[optB88-vdW] PbGeBr4 (C2/m) (remark: doubtful: it includes the strain energy of another functional's geometry): relative energy E_rel (reference: C2 structure) = 0.330 meV per atom